{"formula": "MgPt5", "sg": "Cmmm", "case": "C in an interstitial position (C(i))", "xc": "r2SCAN", "single-atom carbon binding energy in the host [eV]": -1.96, "excess volume of the cell with one added C atom over the pristine cell [Å3]": 10.5, "change in total magnetization of the cell upon insertion of one C atom [μB]": 0.00}
{"formula": "InZr4N3", "sg": "P63/mmc", "case": "C in an interstitial position (C(i))", "xc": "r2SCAN", "single-atom carbon binding energy in the host [eV]": -2.36, "excess volume of the cell with one added C atom over the pristine cell [Å3]": 6.1, "change in total magnetization of the cell upon insertion of one C atom [μB]": 0.00}
{"formula": "Ba3CaRu2O9", "sg": "P63/mmc", "case": "C in an interstitial position (C(i))", "xc": "r2SCAN", "single-atom carbon binding energy in the host [eV]": -2.37, "excess volume of the cell with one added C atom over the pristine cell [Å3]": 17.2, "change in total magnetization of the cell upon insertion of one C atom [μB]": 2}
{"formula": "Mg2Cd2TeSe3", "sg": "C2", "case": "interstitial C", "xc": "r2SCAN+rVV10", "single-atom carbon binding energy in the host [eV]": -5.07, "excess volume of the cell with one added C atom over the pristine cell [Å3]": 15.1, "change in total magnetization of the cell upon insertion of one C atom [μB]": 2}
{"formula": "HoY3Fe4Ge8O28", "sg": "P1", "case": "C in an interstitial position (C(i))", "xc": "r2SCAN+U", "remark": "with the framework broken", "single-atom carbon binding energy in the host [eV]": -3.12}
{"formula": "Sr4Zr4O11", "sg": "Pm", "case": "C in an interstitial position (C(i))", "xc": "r2SCAN", "single-atom carbon binding energy in the host [eV]": 0.51, "excess volume of the cell with one added C atom over the pristine cell [Å3]": 8.2, "change in total magnetization of the cell upon insertion of one C atom [μB]": 2}
{"formula": "La3Ni2Cu3", "sg": "Cmcm", "case": "C in an interstitial position (C(i))", "xc": "r2SCAN", "single-atom carbon binding energy in the host [eV]": -0.84, "excess volume of the cell with one added C atom over the pristine cell [Å3]": 3.1, "change in total magnetization of the cell upon insertion of one C atom [μB]": 0.00}
{"formula": "Ti2WPd", "sg": "P4/mmm", "case": "C in an interstitial position (C(i))", "xc": "r2SCAN", "single-atom carbon binding energy in the host [eV]": 0.04, "excess volume of the cell with one added C atom over the pristine cell [Å3]": 9.6, "change in total magnetization of the cell upon insertion of one C atom [μB]": 0.00}
{"formula": "ZrCuSiAs-type LaMnAsO", "case": "C in an interstitial position (C(i))", "xc": "r2SCAN", "single-atom carbon binding energy in the host [eV]": -1.94, "excess volume of the cell with one added C atom over the pristine cell [Å3]": 1.4, "change in total magnetization of the cell upon insertion of one C atom [μB]": 0.00}
{"formula": "HfZr2C2", "sg": "C2/c", "case": "interstitial C", "xc": "r2SCAN", "single-atom carbon binding energy in the host [eV]": 2.45, "excess volume of the cell with one added C atom over the pristine cell [Å3]": 0.1, "change in total magnetization of the cell upon insertion of one C atom [μB]": 0.00}
{"formula": "Hf4TaN4", "sg": "I4/m", "case": "C in an interstitial position (C(i))", "xc": "r2SCAN", "single-atom carbon binding energy in the host [eV]": 1.61, "excess volume of the cell with one added C atom over the pristine cell [Å3]": 3.0, "change in total magnetization of the cell upon insertion of one C atom [μB]": 0.00}
{"formula": "Ti8GaC4", "sg": "I4/m", "case": "C self-interstitial (C(i))", "xc": "r2SCAN", "single-atom carbon binding energy in the host [eV]": 0.97, "excess volume of the cell with one added C atom over the pristine cell [Å3]": 3.5, "change in total magnetization of the cell upon insertion of one C atom [μB]": 0.00}
{"formula": "MgB7", "sg": "Imma", "case": "C in an interstitial position (C(i))", "xc": "r2SCAN", "single-atom carbon binding energy in the host [eV]": -3.42, "excess volume of the cell with one added C atom over the pristine cell [Å3]": 11.2, "change in total magnetization of the cell upon insertion of one C atom [μB]": 0.00}
{"formula": "Cu2ZrSn", "sg": "P63/mmc", "case": "interstitial C", "xc": "r2SCAN", "single-atom carbon binding energy in the host [eV]": -1.29, "excess volume of the cell with one added C atom over the pristine cell [Å3]": 15.9, "change in total magnetization of the cell upon insertion of one C atom [μB]": 0.00}
{"formula": "Hg2ZnSe3", "sg": "Cc", "case": "C in an interstitial position (C(i))", "xc": "r2SCAN+rVV10", "single-atom carbon binding energy in the host [eV]": -4.62, "excess volume of the cell with one added C atom over the pristine cell [Å3]": 8.3, "change in total magnetization of the cell upon insertion of one C atom [μB]": 0.00}
{"formula": "Gd2Mo3O12", "sg": "Pba2", "case": "interstitial C", "xc": "r2SCAN", "single-atom carbon binding energy in the host [eV]": -3.67, "excess volume of the cell with one added C atom over the pristine cell [Å3]": 7.2, "change in total magnetization of the cell upon insertion of one C atom [μB]": 0.00}
{"formula": "C40 NbSi2", "sg": "P6222", "case": "interstitial C", "xc": "r2SCAN", "single-atom carbon binding energy in the host [eV]": -3.01, "excess volume of the cell with one added C atom over the pristine cell [Å3]": 3.1, "change in total magnetization of the cell upon insertion of one C atom [μB]": 0.00}
{"formula": "GdYO2", "sg": "P63/mmc", "case": "C in an interstitial position (C(i))", "xc": "r2SCAN", "single-atom carbon binding energy in the host [eV]": -0.90, "excess volume of the cell with one added C atom over the pristine cell [Å3]": 1.8, "change in total magnetization of the cell upon insertion of one C atom [μB]": 0.98}
{"formula": "eta-Ta2N3", "sg": "Pnma", "case": "C in an interstitial position (C(i))", "xc": "r2SCAN", "single-atom carbon binding energy in the host [eV]": -3.08, "excess volume of the cell with one added C atom over the pristine cell [Å3]": 11.2, "change in total magnetization of the cell upon insertion of one C atom [μB]": 0.00}
{"formula": "NiZnSb", "sg": "F-43m", "case": "interstitial C", "xc": "r2SCAN", "remark": "sensitive to the k-mesh", "single-atom carbon binding energy in the host [eV]": -3.76}
{"formula": "Zr5O2N", "sg": "C2/c", "case": "C in an interstitial position (C(i))", "xc": "r2SCAN", "single-atom carbon binding energy in the host [eV]": 1.36, "excess volume of the cell with one added C atom over the pristine cell [Å3]": 3.2, "change in total magnetization of the cell upon insertion of one C atom [μB]": 0.00}
{"formula": "Ni7B3", "sg": "P63mc", "case": "interstitial C", "xc": "r2SCAN", "single-atom carbon binding energy in the host [eV]": -2.26, "excess volume of the cell with one added C atom over the pristine cell [Å3]": 9.3, "change in total magnetization of the cell upon insertion of one C atom [μB]": 0.00}
{"formula": "Mg2Ag3Ga", "sg": "Cmmm", "case": "interstitial C", "xc": "r2SCAN", "remark": "sensitive to the k-mesh", "single-atom carbon binding energy in the host [eV]": -3.03}
{"formula": "Fe8Pt", "sg": "I4/mmm", "case": "C in an interstitial position (C(i))", "xc": "r2SCAN", "single-atom carbon binding energy in the host [eV]": -0.84, "excess volume of the cell with one added C atom over the pristine cell [Å3]": 6.5, "change in total magnetization of the cell upon insertion of one C atom [μB]": -0.89}